According to r2SCAN meta-GGA, Y3PdPt2In2Sn [Amm2] has a ΔHf of -1.09 eV per atom.
According to r2SCAN meta-GGA, Y2Fe2Si2C [C2/m] has a worst-axis ρ0λ of 80.2 ×10⁻¹⁶ Ω m².
According to r2SCAN meta-GGA, TiFe2Ir [P4/mmm] has a CIELAB lightness of 83, an a* coordinate in CIELAB color space of -3, a yellowness (b*) of 1 and a C* of 3.
According to r2SCAN meta-GGA, BaLaAu4 [I-4m2] has a plasma frequency of 3.41 eV, an RMS Fermi velocity of 4.60 ×10⁵ m/s, a λ × ρ0 of 21.3 ×10⁻¹⁶ Ω m², a min. plasma freq. of 3.21 eV, a maximum Drude plasma frequency of 3.78 eV and a resistivity scaling figure of merit ρλ for the best axis of 18.1 ×10⁻¹⁶ Ω m².
According to r2SCAN+rVV10, K4SrCl6 [R-3c] has an energy offset between the first and second valence bands of 0.00 eV.
According to r2SCAN meta-GGA, TiCoSi [P-62m] has a small-sphere absorption in water over the 400–700 nm range of 8.6 μm²/μm³ and a small-sphere absorption in water over the 700–1350 nm range of 2.4 μm²/μm³.
At the r2SCAN meta-GGA level, Au2PdGa [Fmmm] shows a small-sphere absorption in water over the 400–700 nm range of 19 μm²/μm³ and a small-sphere absorption in water over the 700–1350 nm range of 4.0 μm²/μm³.
At the r2SCAN+U level, AcNiF6 [C2/m] shows a ΔE_hull of 0.0 meV per atom, a density of 6.59 g/cm3 and a ΔHf (incl. SOC) of -3.219 eV per atom.
At the r2SCAN meta-GGA level, Sr2Ir3ZnGa4 [P-4m2] shows an average Bader volume of Sr of 17.5 Å^3, an average Bader volume of Ir of 26.3 Å^3, an average Bader volume of Zn of 16.2 Å^3 and an average Bader volume of Ga of 15.5 Å^3.
At the HSE06 hybrid DFT level, CsLa2CuTeS3 [Cmcm] shows a calculated E_gap of 2.24 eV.
At the r2SCAN meta-GGA level, RbLi3(NO3)4 [R32] shows an in-plane (ab) hole effective mass of 20 mₑ.
According to r2SCAN+rVV10, Ba2LaAl2Sb4 [C2/m] has a Sb 5s orbital occupancy per atom of 1.6, a centroid of the occupied Sb 5s PDOS (EF = 0) of -9.81 eV, a Sb 5p orbital occupancy per atom of 4.0 and a centroid of the occupied Sb 5p PDOS (EF = 0) of -3.06 eV.